DFT results

compound & space group & functional & bulk modulus [GPa] \\
\hline
rhombohedral Mg$_2$AgO$_6$Br & R3, No. 146 & SevenNet-l3i5 (machine-learned potential) & 123 \\